DFT results

## ordered CoGe$_{0.2}$Si$_{0.8}$ in P4/m
PBEsol results
bulk modulus K: 199 GPa

## Cu$_{4}$In$_{3}$Bi in Pmm2
r2SCAN results
bulk modulus K: 81 GPa